DFT results

diamond cubic Si, substitutional Pt impurity, charge +1, spin 1/2, about C3v symmetry, nucleus: Pt with 4 Si at 2.36 to 2.37 Å, part of the defect, 2.37 Å from the atom with the most spin; r2SCAN on HSE06 geometries (remark: transition-metal guests' couplings missed their lab check; much of the isotropic part may be the PAW potential's error; the orbital term is left out, and may be large; in a test radical the isotropic part was over 25% off the all-electron value); isotropic ¹⁹⁵Pt hyperfine coupling a -331 MHz